* Ni₃Ga [I4/mmm], uniaxially strained by +1.5% along [110]: r2SCAN+rVV10+SOC (remark: doubtful: the average over energy may be far from the value at the Fermi level itself, and can even change the other way) density of states within about 0.2 eV of the Fermi level 1.247 states/eV per atom
* ordered Hf₀.₅Ti₀.₅As₀.₅Sb₀.₅ [P6₃mc]: HSE06 lowest optical phonon at the zone centre (negative if imaginary) 72.04 cm⁻¹
* Hf₂IrRhPd₂Ga₂ [P4̄m2]: TPSS density of states within about 0.2 eV of the Fermi level 0.594 states/eV per atom
* MnNbO₃ [R3̄c]: r2SCAN volume 11.6 Å³ per atom
* Fe₃Ni₄ [R3]: HSE06 calculated band gap 0.00 eV
* Pd₅Ag₂Cu₂Sn₃ [Imm2], uniaxially strained by +1.2% along [001]: HISS calculated band gap 0.00 eV
* Pd₄AgAu₂ [C2], Imm2-type ordering: r2SCAN density of states within about 0.4 eV of the Fermi level 0.979 states/eV per atom, energy relative to the C2/c order 5.969 meV/atom
* MgTi4N5 [Immm]: rev-vdW-DF2 (remark: doubtful: it includes the strain energy of another functional's geometry) formation energy -1.80 eV per atom
* VFeCoGa [F4̄3m], uniaxially strained by +1.6% along [001]: LDA (remark: doubtful: the smearing may have much effect on the result) magnetic moment 0.13 μB per atom
* CuPt-ordered GaP₀.₅As₀.₅, pressurized to 2 GPa: PBEsol+SOC calculated smallest direct gap 1.032 eV; vs measured: GaP0.5As0.5 (alloy, F-43m): smallest direct gap = 2.04 eV (polycrystal, 1e+17 carriers per cm³, 300 K, electroreflectance)
* Kr [P6₃/mmc], ε = +2% along [11̄00], all other strain components zero: TASK (remark: doubtful) hole mass (harmonic mean over directions) 4.152 m_e
* ordered Mg₀.₅Cd₀.₅S [P3m1]: PBEsol formation energy -1.03 eV per atom